Simulation summary

Compound	System	Method	Shortest Sn-Sn bond length in the cluster [Å]	Distance to the nearest surface Ir atom [Å]	Q_Bader of the cluster [e]	Hirshfeld-partitioned net spin moment on the supported cluster [μ_B]	Adhesion energy relative to the free cluster frozen in its supported geometry (positive = bound) [eV]
6-atom Sn cluster on the Ir(111) surface	energetically preferred 3D or upright adsorption geometry	r2SCAN+rVV10	2.92	2.57	2.67	0.0	16.56